Computed values

TM predicts that Ag2Al3 (I4/mmm) has a density of states within about 0.2 eV of the Fermi level of 0.255 states/eV per atom.
vdW-DF3-opt1 predicts that Ir1 Nb1 Zn1 (P-6m2) has a density of states within about 0.2 eV of the Fermi level of 0.672 states/eV per atom and a mean Fermi velocity of 4.467 10⁵ m/s.
MGGAC gives Al1 As2 In3 N2 (R3m) a density of states within about 0.2 eV of the Fermi level of 0.086 states/eV per atom.
HISS+SOC gives C3 Hf1 W2 (P-3m1) a density of states within about 0.2 eV of the Fermi level of 0.381 states/eV per atom.